With PBEsol+D3(BJ), we obtain for In₅P₂As₂Sb in C2, monoclinic (remark: doubtful: the gap is so narrow that the bands may be crossed or inverted) a computed min. direct gap of 0.116 eV.

With HSE06, we obtain for Tl₂PdF₃Br in Amm2, orthorhombic a computed min. direct gap of 2.933 eV.